Computed values

Q: What does MACE-MPA-0+D3(BJ) (machine-learned potential) give for orthorhombic ditantalum pentoxide [Pmmn, orthorhombic] (-1.5% equibiaxial strain in (010)) (remark: doubtful)?
A: The energy relative to the unstrained structure is 9.523 meV per atom and the average of the two in-plane principal stresses (tension taken as positive) is -7.463 GPa.

Q: What does r²SCAN give for monoclinic Al1 Cu2 In1 O4 [C2/m, monoclinic] (+1% equibiaxial strain in (001))?
A: The energy relative to the unstrained structure is 2.262 meV per atom and the average of the two in-plane principal stresses (tension taken as positive) is 3.062 GPa.

Q: What does PET-MAD-S 1.6 (machine-learned potential) give for tetragonal In1 Na1 O1 [P4/mmm, tetragonal] ((110)-plane biaxial strain: +2.25%, cell clamped out of plane)?
A: The energy relative to the unstrained structure is 9.076 meV per atom and the average of the two in-plane principal stresses (tension taken as positive) is 3.709 GPa.

Q: What does GGA-PBE give for cubic Ba1 O6 Pb1 Sn1 Ti1 [F-43m, cubic] (under uniaxial strain of +2.4% in the [001] direction)?
A: The energy relative to the unstrained structure is 4.423 meV per atom and the uniaxial normal stress (compression negative) is 4.303 GPa.

Q: What does PET-OMat-S (machine-learned potential) give for orthorhombic cobalt monoboride [Pnma, orthorhombic] (under uniaxial strain of -1.2% in the [010] direction)?
A: The energy relative to the unstrained structure is 1.283 meV per atom and the uniaxial normal stress (compression negative) is -4.317 GPa.

Q: What does CHGNet 0.3.0 (machine-learned potential) give for a 2D sheet of Bi1 Sc1 Se1 Te2 (uniaxial Δa/a0 = +2.4%, with a the shortest lattice vector)?
A: The energy relative to the unstrained structure is 0.963 meV per atom and the in-plane uniaxial stress (+ tensile, − compressive) is 0.420 N/m.

Task: estimate the GGA-PBEsol result for tetragonal Ag1 Mg2 Sn2 [I41/amd, tetragonal] ((100)-plane biaxial strain: +2.25%, cell clamped out of plane) (remark: doubtful).
Answer: energy relative to the unstrained structure 8.616 meV per atom

Q: What does MACE-MPA-0 (machine-learned potential) give for tetragonal Ge3 La1 Rh1 [I4mm, tetragonal] (-1.5% equibiaxial strain in (110))?
A: The energy relative to the unstrained structure is 4.582 meV per atom and the average of the two in-plane principal stresses (tension taken as positive) is -2.442 GPa.

Q: What does PET-OMat-S+D3(BJ) (machine-learned potential) give for a sheet of CaH4ZnO4 (+1% biaxial strain in its plane)?
A: The energy relative to the unstrained structure is 0.852 meV per atom and the mean in-plane 2D stress (positive = tensile) is 0.676 N/m.

Task: estimate the MACE-MPA-0 (machine-learned potential) result for La2C3 [I-43d] (-1% uniaxial strain along [111]).
Answer: energy relative to the unstrained structure 0.550 meV per atom and uniaxial normal stress (compression negative) -1.040 GPa

Task: estimate the r²SCAN result for HfZr [P-6m2] (-1.5% biaxial strain in the (0001) plane) (remark: doubtful).
Answer: energy relative to the unstrained structure 6.622 meV per atom

Q: What does MACE-MPA-0 (machine-learned potential) give for In2NAs [P3m1] (-1% biaxial strain in the (0001) plane)?
A: The energy relative to the unstrained structure is 1.671 meV per atom and the average of the two in-plane principal stresses (tension taken as positive) is -1.231 GPa.

Q: What does SevenNet-0 (machine-learned potential) give for tetragonal O6 Ru1 Sr2 Ti1 [I4/m, tetragonal] (-1% equibiaxial strain in (110))?
A: The energy relative to the unstrained structure is 2.229 meV per atom and the average of the two in-plane principal stresses (tension taken as positive) is -2.935 GPa.

Q: What does PET-OMAD-S (machine-learned potential) give for rhombohedral perovskite BiAlO3 ([0001]–[1-100] shear strain: +1.8%)?
A: The energy relative to the unstrained structure is 0.764 meV per atom and the shear stress τ is 1.188 GPa.

Task: estimate the r²SCAN result for a sheet of YLuCl6 (+1.5% biaxial strain in its plane).
Answer: energy relative to the unstrained structure 1.964 meV per atom and mean in-plane 2D stress (positive = tensile) 0.407 N/m

Q: What does PET-OMat-S (machine-learned potential) give for a 2D sheet of S1 Se1 W1 (+1% in-plane biaxial strain)?
A: The energy relative to the unstrained structure is 2.858 meV per atom and the mean in-plane 2D stress (positive = tensile) is 1.470 N/m.